First-principles data

Within r2SCAN+rVV10, an individual H atom on the (110) surface of Cu is found to have a shortest interatomic distance to Cu at the top of the lowest hopping barrier of 1.67 Å, an elevation above the unadsorbed surface's outermost atom at the activated state of the easiest hop of 0.43 Å, a Bader charge in the transition state (TS) of the easiest hop of -0.27 e and an absolute Hirshfeld spin moment of the adatom at the saddle point of the easiest hop of 0.00 μB.